Computed values

DD-PBE0 gives interstitial H in amorphous In-Zn oxide (In:Zn = 2:1) (mean over sites) (remark: a learned potential made the glass; not checked against measurements; only 9 of 32 sites gave a value; in r2SCAN it would probably ionise first at most sites; a larger cell would probably lower r2SCAN's barrier at most sites) an E$_{a}$,min of the single hop from H on metal to hydroxyl, q = -1 of 1.26 eV.
DFT-HSE06 gives missing oxygen atom in a low-density amorphous InGaZnO$_{4}$ network of 5.24 g/cm³ (mean over 4 sites with 2 In + 2 Zn around the O site) (remark: a learned potential made the glass; not checked against measurements) a lowest one-hop vacancy diffusion barrier, q = +2 of 0.87 eV.
DFT-r2SCAN gives interstitial H in amorphous In-Ga-Zn oxide (In:Ga:Zn = 3:1:1) (mean over sites) (remark: a learned potential made the glass; not checked against measurements; in r2SCAN it would probably ionise first at some sites) a ΔE‡ of the lowest-barrier H hop among metals, defect charge -1 of 0.73 eV.
HISS predicts that V_O in a-In-Ga-Zn-O (In:Ga:Zn = 2:3:1) (mean over sites) (remark: a learned potential made the glass; not checked against measurements) has a lowest one-hop vacancy diffusion barrier, q = +2 of 0.68 eV.
DFT-r2SCAN gives an O vacancy in amorphous Ga-Zn oxide (Ga:Zn = 5:1) (mean over sites) (remark: a learned potential made the glass; not checked against measurements; only 4 of 32 sites gave a value; in r2SCAN it would probably ionise first at some sites) a lowest single-hop barrier (charge 0, the O about it rearrange, while its electrons stay on the same two metals) of 1.21 eV.
DFT-r2SCAN predicts that H_i in a-In-Ga-Zn-O (In:Ga:Zn = 1:1:2) (mean over sites) (remark: a learned potential made the glass; not checked against measurements; in r2SCAN it would probably ionise first at some sites) has a ΔE‡ of the lowest-barrier H hop among metals, defect charge -1 of 0.77 eV.
DFT-HSE06 gives a V_O filled by one H in amorphous In-Ga-O, In:Ga = 1:1 (mean over sites) (remark: a learned potential made the glass; not checked against measurements; in r2SCAN it would probably ionise first at some sites) an E$_{a}$,min of the single hop from H on metal to hydroxyl, q = +1 of 1.19 eV and a ΔE‡ of the lowest-barrier H hop among metals, defect charge +1 of 1.57 eV.
HISS gives an O vacancy holding two H in amorphous In-Ga-Zn oxide (In:Ga:Zn = 10:1:1) (mean over sites) (remark: a learned potential made the glass; not checked against measurements; in r2SCAN it would probably ionise first at some sites; a larger cell would probably lower r2SCAN's barrier at most sites) a lowest single-hop energy barrier to rearrangement of two cation-bound H into one cation-bound H and an OH group at net charge 0 of 1.68 eV.